Relaxed structures from a DFT study of the reaction TaBr5* + H* → TaBr4* + HBr* on Si-terminated TaSi2(10-12) precovered with 13.8 H per nm²

They can include metastable forms and reference structures, such as a clean host or a free molecule. Learned potentials proposed many of the starting structures, and made any amorphous part.

A slab (H21Si60Ta27), relaxed in rev-vdW-DF2 with the first 45 atoms held:
108
Lattice="14.3049 0 0 -4.6427 10.6756 0 0 0 27.5" pbc="T T F"
Si 10.787 1.638 6
Si 6.519 2.264 6.038
Si -0.298 5.197 6
Si 9.74 5.822 6.038
Si 2.923 8.755 6
Si -1.344 9.381 6.038
Si 13.721 0.529 6.488
Si 2.636 4.087 6.488
Si 5.857 7.646 6.488
Ta 8.317 0.564 6.88
Si 4.068 1.101 6.86
Ta 11.538 4.123 6.88
Si 7.289 4.66 6.86
Ta 0.454 7.681 6.88
Si 10.509 8.218 6.86
Ta 0.257 3.004 7.31
Ta 3.478 6.563 7.31
Ta 6.698 10.121 7.31
Ta 1.67 0.107 7.74
Ta 4.891 3.665 7.74
Ta 8.112 7.224 7.74
Si 9.069 3.049 7.759
Si -2.015 6.607 7.759
Si 1.205 10.166 7.759
Si 12.182 1.921 8.132
Si 1.098 5.48 8.132
Si 4.319 9.038 8.132
Si 6.761 2.045 8.581
Si 2.493 2.671 8.62
Si 9.981 5.604 8.581
Si 5.714 6.229 8.62
Si -1.103 9.162 8.581
Si 8.935 9.788 8.62
Si 9.695 0.936 9.069
Si -1.389 4.494 9.069
Si 1.831 8.053 9.069
Si 0.042 1.508 9.442
Si 3.263 5.067 9.442
Si 6.483 8.625 9.442
Ta 4.291 0.971 9.461
Ta 7.512 4.53 9.461
Ta 10.733 8.088 9.461
Ta 10.536 3.411 9.891
Ta -0.548 6.97 9.891
Ta 2.672 10.528 9.891
Ta 11.947 0.502 10.297
Si 5.044 3.481 10.34
Ta 0.871 4.058 10.298
Si 8.256 6.994 10.33
Ta 4.088 7.639 10.3
Si -2.815 10.603 10.318
Si 8.183 2.306 10.715
Si 11.397 5.841 10.663
Si 0.32 9.4 10.683
Si 4.926 10.168 11.149
Si 12.784 3.062 11.153
Si 1.697 6.624 11.163
Si 9.209 9.608 11.223
Si 5.942 6.035 11.276
Si 2.712 2.489 11.378
Si 5.72 1.353 11.623
Si 8.924 4.889 11.67
Si -2.196 8.47 11.662
Ta 0.266 1.422 12.04
Ta 6.794 8.538 11.997
Si 10.354 1.896 12.07
Ta 3.516 4.997 12.051
Si -0.684 5.431 12.093
Si 2.557 8.967 12.094
Ta 3.419 0.185 12.42
Ta 6.605 3.763 12.447
Ta 9.727 7.339 12.508
Ta 11.202 4.395 12.837
Si 12.083 0.379 12.927
Ta 7.962 0.833 12.867
Si 4.356 7.479 12.935
Ta 0.053 7.961 12.911
Si 1.006 3.822 12.967
H 8.263 8.379 13.316
Si 4.171 2.882 13.417
Si 7.28 6.29 13.431
Si -3.681 10.022 13.404
Si -2.281 6.725 13.484
Si 1.033 10.304 13.476
Si 1.669 6.084 13.581
H 0.712 1.065 13.777
Si 12.902 2.631 13.794
H 3.905 4.606 13.8
Si 5.112 9.757 13.763
H 8.879 6.362 13.949
H 5.774 3.022 13.984
Si 8.632 3.173 14.027
H 6.794 4.746 13.997
H -2.111 10.226 13.977
H 4.34 0.54 14.062
H 10.68 7.569 14.155
H 10.164 3.736 14.303
H 6.742 0.405 14.437
H 8.858 1.54 14.4
H 11.832 5.339 14.436
H -1.216 7.535 14.428
H 0.805 8.947 14.44
H 3.659 2.659 14.809
H 6.801 6.715 14.792
H -4.149 9.785 14.808
H 13.245 2.373 15.244
H 5.466 9.517 15.212
H 8.378 3.52 15.471
